Simulation summary

- orthorhombic RaBeSiS4 (I222, No. 23): time-dependent r²SCAN main EELS peak energy (TDDFT) 21.4 eV
- hexagonal HfNiSi (P-62m, No. 189): DFT-r2SCAN bulk modulus K 180 GPa
- cubic CsAlSi16 (Fd-3m, No. 227): DFT-r2SCAN reflectance at a wavelength of 58.4 nm from time-dependent density functional theory 5.8 %, reflectance at a wavelength of 30.4 nm from time-dependent density functional theory 0.18 %, inverse absorption coefficient α⁻¹ at 58.4 nm from time-dependent density functional theory 39.2 nm, inverse absorption coefficient α⁻¹ at 30.4 nm from time-dependent density functional theory 255.9 nm
- WMoO2S2 (Pmc21), (013) surface: r²SCAN+rVV10 (remark: may be polar) surface energy 1.2 J m-2
- tetragonal Rb5PdO2Te (P4/mmm, No. 123): r²SCAN+rVV10 magnetic moment 0.0 Bohr magnetons per atom
- monoclinic Ti10CuGa2Sb5 (Cm, No. 8): DFT-HSE06 calculated bandgap energy 0.0 eV
- Ti4N4F (I4/mmm): DFT-r2SCAN cell volume per atom 10 A^3/atom
- tetragonal Cd3Ga2Si2P4S4 (P-4, No. 81): DFT-r2SCAN cell volume per atom 22 A^3/atom
- cubic K12WO6 (Im-3m, No. 229): DFT-r2SCAN lowest plasma energy E_p over electric-field directions 1.39 eV, middle principal plasma frequency normalised by the highest 1, solar absorptivity of a planar surface 70 %, visible light transmittance of a film 10 nm thick 89 %, plasmonic quality factor −ε_1/ε_2 at 633 nm 0.00, optical reflectivity at a wavelength of 633 nm 14 %
- rhombohedral Bi2Te3 (R-3m, No. 166): vdW-DF-cx calculated density 7.84 g/cm3, energy above the convex hull of competing phases -54 meV per atom; vs experiment: density = 7.65 g/cm³ (tellurobismuthite)
- hexagonal ScAlO3(21-30) surface (P6_3/mmc, No. 194): DFT-r2SCAN surface energy 1.4 J m-2
- monoclinic LaNiO2(AsO4) (P2_1/m, No. 11): DFT-HSE06 calculated bandgap energy 2.5 eV
- hexagonal Si2S (P6_3/mmc, No. 194): r²SCAN+D4 cell volume per atom 22 A^3/atom
- rhombohedral ordered In0.5Al0.5Te (R3m, No. 160): DFT-HSE06 calculated minimum vertical gap between the valence and conduction bands 1.61 eV, calculated E_g^SOC 1.13 eV
- monoclinic YAlSe2Cl2 (P2/c, No. 13): DFT-r2SCAN elastic shear modulus 7 GPa, elastic modulus (E) 18 GPa
- rhombohedral MgTiWO6 (R3, No. 146): DFT-HSE06 calculated bandgap energy 4.5 eV